baddeleyite-type HfO2, tungsten in an interstitial position, charge +1, spin 1/2, about C1 symmetry, nucleus: Hf with 7 O at 2.07 to 2.31 Å and 1 W at 2.59 Å, 2.59 Å from the atom with the most spin | PBEsol on HSE06 geometries (remark: hardly checked against measurements for such a metal; the isotropic part lacks core polarization) | isotropic hyperfine coupling constant of ¹⁷⁷Hf: 3.53 MHz | axial part (A∥ − A_iso)/2 of the ¹⁷⁷Hf hyperfine tensor: 1.32 MHz